{"formula": "SnO2 glass", "case": "one Ar atom, at one cell's bottleneck, in a ring of 5 Sn and 5 O atoms, centred 1.59 Å from the nearest atom of the undisturbed glass, closest contact Ar to O 2.43 Å", "xc": "r2SCAN+rVV10", "remark": "not checked against measurements; a learned potential made the glass; bonds of the glass change; a lower path may be missing", "permeation barrier (highest point on the lowest-barrier path through the glass, relative to the free gas) [eV]": 5.08, "diffusion barrier (highest point on the lowest-barrier path through the glass, relative to the lowest-energy site) [eV]": 3.22, "ZPE correction to the activation energy of permeation [eV]": 0.04}